At the r2SCAN+rVV10 level, NaTl4O2I (I4/mcm) shows a theoretical density of 8.02 g/cc, an E_hull (compound itself excluded from the hull) of 204 meV atom⁻¹ and an atomisation energy per atom of 2.89 eV per atom. According to r2SCAN meta-GGA, KCoP (P4/nmm) has a theoretical density of 2.90 g/cc, an atomisation energy per atom of 3.48 eV per atom and a D(E_F) of 0.49 per eV per atom. At the r2SCAN meta-GGA level, AgCu3S5 (R3m) shows a theoretical density of 4.67 g/cc, an E_hull (compound itself excluded from the hull) of 41 meV atom⁻¹, an atomisation energy per atom of 3.44 eV per atom and a D(E_F) of 0.36 per eV per atom. According to r2SCAN+rVV10, Tb2BeS4 (Pm) has a volume per atom of 23 Å^3/atom. At the r2SCAN meta-GGA level, RbAg2FeV2O8 (P-3) shows a net magnetization of 0.0 μ_B/atom. According to r2SCAN meta-GGA, EuH2B2O3 (P31m) has a net magnetization of 0.9 μ_B/atom. According to r2SCAN meta-GGA, Rb2PtC2 (P-3m1) has a theoretical density of 4.93 g/cc and an atomisation energy per atom of 4.64 eV per atom. At the r2SCAN meta-GGA level, C11b TaNi2 shows an E_form of -0.3 eV per atom. According to HSE06 hybrid DFT, La3SbO3F3 (R-3m) has a calculated bandgap energy of 1.9 eV. At the DFT (PBE) level, LaPtAg2 (Cmcm) shows a net magnetization of 0.0 μ_B/atom. At the DFT (PBE) level, Sc3Co2Ge3 (Cmcm) shows an E_form of -0.7 eV per atom. According to r2SCAN+rVV10, Sc(IO3)3 (R-3) has an E_form of -1.1 eV per atom. At the r2SCAN meta-GGA level, Li3SmTl4 (Cmcm) (remark: 4f moments left out) shows a net magnetization of 0.0 μ_B/atom. According to r2SCAN meta-GGA, ThPtGe (P63mc) has a minimum plasma frequency over all directions of 1.34 eV, a maximum plasma frequency over all directions of 1.94 eV, an rms electron velocity at the Fermi level of 3.54 10⁵ m/s, a resistivity–MFP product of 58.6 10⁻¹⁶ Ω m², a best-axis ρλ product of 49.6 10⁻¹⁶ Ω m² and a worst-axis ρλ product of 92.2 10⁻¹⁶ Ω m². According to r2SCAN+rVV10, Cs3PaSe4 (Pnma) (no spin) has a calculated minimum direct band gap of 1.65 eV. At the r2SCAN meta-GGA level, Li4IrO4 (Cm) (remark: the magnetic order is undecided) shows a max. atomic moment of 0.06 μB, a spontaneous magnetization of 0.02 T, an abs((N_↑ − N_↓)/(N_↑ + N_↓)) at E_F of 7 % and an energy advantage of parallel spin alignment over the best alternative arrangement of 1 meV per magnetic atom.